{"compound": "CsVN2", "space_group": "Fd-3m, cubic", "method": "DFT-PBE", "magnetic moment [Bohr magnetons per atom]": 0.00}
{"compound": "Fe4GeN5", "space_group": "P1, triclinic", "method": "DFT (r2SCAN)", "volume per atom [Å^3/atom]": 11.2}